First-principles data

According to r2SCAN+rVV10, the sulfur vacancy with an added nitrogen atom near the interface of amorphous SiO₂ deposited on monolayer MoS₂ (1.5 Å from interface 1 in monolayer MoS₂) (remark: one site in one model; one charge is only metastable; the same calculation in HSE06 missed its lab check) has a trap energy above the valence band of 1L MoS₂, +1/0 transition of -0.02 eV. At the HISS level, an O vacancy near the interface between amorphous Al₂O₃ and monolayer MoS₂, Al₂O₃ on top (z = 1.5 Å into amorphous Al₂O₃, with z = 0 at interface 1) (remark: one site in one model; one charge is only metastable; the same calculation in HSE06 missed its lab check) shows a trap energy above the valence band of 1L MoS₂, +1/0 transition of 2.48 eV. According to HSE06+D3(BJ), the oxygen vacancy with an added nitrogen atom near the interface of amorphous HfO₂ deposited on monolayer MoS₂ (z = 1.1 Å into amorphous HfO₂, with z = 0 at interface 1) (remark: one site in one model; this method missed its lab check) has a trap energy above the valence band of 1L MoS₂, +1/-1 transition of 2.06 eV.